Computed values

Formula & Method & Remark & Single-path rate of place exchange between adatom and surface atom at 25 °C [s⁻¹] & Single-path rate of place exchange between adatom and surface atom at 100 °C [s⁻¹] & Single-path rate of place exchange between adatom and surface atom at 250 °C [s⁻¹] & Single-path rate of place exchange between adatom and surface atom at 400 °C [s⁻¹] \\
\hline
Mo monomer on Cu(111) with a quarter of the first-layer atoms replaced by Cr & transition-state theory on PBEsol & not checked against measurements; the search for paths was incomplete; a saddle lies slightly off the traced path; a lower route may have been missed; functionals disagree on its spin; the added element's arrangement is assumed; the prefactor is assumed, and may be tenfold off & 3.5e-12 & 2.1e-07 & 0.060 & 63 \\
a single Al adatom on Al(111) with Pd in a quarter of its top layer & transition-state theory on r2SCAN+rVV10 & not checked against measurements; a lower route may have been missed; the added element's arrangement is assumed; the prefactor is assumed, and may be tenfold off & 800000 & 2e+07 & 7.9e+08 & 6.1e+09 \\